Calculated properties

Crystal & Space group & System & Method & Remark & Defect formation energy [eV] & experiment \\
\hline
Pt2Si3 & P63/mmc & neutral Pt-on-Si antisite (6-fold site), 30-atom cell, Si-rich & GGA-PBEsol & - & 1.9 & - \\
calcite-type gallium orthoborate & #167 & neutral V$_\text{B}$, 40-atom supercell, elemental reference states & PET-OMat-S (machine-learned potential) & - & 10.2 & - \\
zinc-blende GaSb & F-43m & neutral Ga-on-Sb antisite, 32-atom cell, Sb-rich & GGA-PBE & doubtful & 1.0 & - \\
Pb$_3$Se$_2$Te & #71 & neutral V$_\text{Te}$, 30-atom supercell, elemental reference states & r²SCAN & doubtful & 2.1 & - \\
GaAlBi$_2$ & #156 & neutral Bi$_\text{Ga}$, 36-atom supercell, elemental reference states & r²SCAN & - & 1.1 & - \\
TiSiC$_2$ & #156 & neutral V$_\text{C}$ (site 2 of 6), 36-atom supercell, elemental reference states & r²SCAN & - & 1.5 & - \\
C & Fd-3m & neutral C vacancy, 54-atom cell, from the pure elements & MACE-MPA-0 (machine-learned potential) & - & 4.5 & C (graphite, P63/mmc): vacancy formation energy 7 eV (for C) \\
TaMoSSe$_3$ & #156 & neutral V$_\text{Mo}$, 24-atom supercell, elemental reference states & rev-vdW-DF2 & doubtful: it includes the strain energy of another functional's geometry & 5.4 & - \\
beta-tin elemental silicon & #141 & neutral H$_\text{i}$, 32-atom supercell, elemental reference states & GGA-PBEsol & - & 0.7 & - \\
NiCuAl & #156 & neutral Al$_\text{Ni}$, 27-atom supercell, elemental reference states & GGA-PBE & - & -0.5 & - \\
Ga$_3$Al$_3$AsSb$_5$ & #1 & neutral As$_\text{Ga}$ (next to 1 As and 3 Sb), 24-atom supercell, elemental reference states & GGA-PBEsol & doubtful: it includes the strain energy of another functional's geometry & 1.5 & - \\
Ge$_2$Si$_3$C$_5$ & #160 & neutral V$_\text{Si}$ (site 1 of 3), 40-atom supercell, elemental reference states & MACE-MPA-0 (machine-learned potential) & - & 4.4 & - \\
Ru$_2$Si & #62 & neutral V$_\text{Ru}$ (site 2 of 2), 24-site supercell, μ_Ru at the Ru-rich limit & PW91 & doubtful: it includes the strain energy of another functional's geometry & 1.3 & - \\
ScCd3 & P63/mmc & neutral Cd-on-Sc antisite, 24-atom cell, Cd-rich & GGA-PBE & doubtful: it includes the strain energy of another functional's geometry & 0.4 & - \\
boron nitride & #187 & neutral V$_\text{B}$ (site 2 of 2), 36-site supercell, μ_B at the B-rich limit & r²SCAN & doubtful: it includes the strain energy of another functional's geometry & 10.4 & - \\
antifluorite dirhodium phosphide & - & neutral P$_\text{Rh}$, 24-site supercell, μ_Rh at the Rh-rich limit & PET-OMat-S (machine-learned potential) & - & 4.7 & - \\
InGaPSb & P3m1 & neutral Sb-on-P antisite, under -2.4% of biaxial strain in the (0001) plane (on the ordered crystal's own axes), 36-atom cell, from the pure elements & r²SCAN & doubtful: it includes the strain energy of another functional's geometry & 0.5 & - \\
ZrSnS$_3$Se & #156 & neutral Se$_\text{Sn}$, 24-atom supercell, elemental reference states & r2SCAN+D3(BJ) & - & 2.2 & - \\
In5As3Sb2 & Cm & neutral As vacancy (site 3 of 3), 30-atom cell, from the pure elements & MACE-MPA-0+D3(BJ) (machine-learned potential) & - & 1.5 & - \\
hcp Hf & P63/mmc & neutral H interstitial, 36-atom cell, from the pure elements & r²SCAN & doubtful: it includes the strain energy of another functional's geometry & -0.4 & - \\
Mg$_2$LaTe$_3$F & #187 & neutral V$_\text{Mg}$, +1.6% biaxial epitaxial strain on (0001) (ordered-phase indexing), 28-atom simulation cell, elemental phases as reference & GGA-PBEsol & doubtful & 3.3 & - \\
InCu$_7$O$_4$ & #12 & neutral In$_\text{Cu}$ (site 3 of 4), 24-atom supercell, elemental reference states & GGA-PBE & - & 0.1 & - \\
In$_3$GaP$_3$As & #160 & neutral V$_\text{P}$ (next to 4 In), 32-atom supercell, elemental reference states & LDA & doubtful: it includes the strain energy of another functional's geometry & 2.4 & - \\
Ca$_3$Sr & #221 & neutral V$_\text{Sr}$, 32-site supercell, μ_Sr at the Sr-rich limit & SevenNet-0 (machine-learned potential) & - & 0.5 & - \\
GaBBi2 & P3m1 & neutral Ga interstitial, 36-atom cell, from the pure elements & PET-OMat-S (machine-learned potential) & - & 0.9 & - \\
copper cobalt sulfide & #141 & neutral Co$_\text{Cu}$, 28-atom supercell, elemental reference states & GGA-PBE & - & -0.1 & - \\
Hf$_2$CSn MAX phase & - & neutral V$_\text{Sn}$, 32-atom supercell, elemental reference states & GGA-PBE & doubtful: it includes the strain energy of another functional's geometry & 2.3 & - \\
FeCoB & #69 & neutral V$_\text{B}$, 36-atom supercell, elemental reference states & GGA-PBEsol & - & 1.6 & - \\
CdZrN$_2$ & #166 & neutral V$_\text{Cd}$, 28-atom supercell, elemental reference states & MACE-MPA-0 (machine-learned potential) & - & 0.8 & - \\
In$_5$P$_4$As & #8 & neutral V$_\text{In}$ (site 4 of 5), 30-atom supercell, elemental reference states & SCAN & doubtful: it includes the strain energy of another functional's geometry & 4.8 & - \\
BiSb$_3$Te$_6$ & #8 & neutral Bi$_\text{Sb}$ (site 3 of 3), 30-atom supercell, elemental reference states & PET-OMat-S (machine-learned potential) & doubtful: it includes the strain energy of another functional's geometry & -0.2 & - \\
In$_5$P$_2$As$_3$ & #8 & neutral V$_\text{In}$ (site 5 of 5), 30-atom supercell, elemental reference states & GGA-PBEsol & doubtful & 4.0 & - \\